{"compound": "Li2CuBr3", "space_group": "P-3m1", "method": "PBE+D3(BJ)", "modulus of rigidity (Hill average) [GPa]": 18.93, "polycrystalline Young's modulus (Hill) [GPa]": 48.79, "second-order elastic constant C11 [GPa]": 64.34, "second-order elastic constant C12 [GPa]": 24.30, "second-order elastic constant C13 [GPa]": 26.76}
{"compound": "CoNi4Pd5", "space_group": "P-6m2", "method": "EAM (force field)", "modulus of rigidity (Hill average) [GPa]": 47.34, "polycrystalline Young's modulus (Hill) [GPa]": 129.0, "second-order elastic constant C11 [GPa]": 238.2, "second-order elastic constant C12 [GPa]": 141.7, "second-order elastic constant C13 [GPa]": 102.2, "second-order elastic constant C33 [GPa]": 244.7}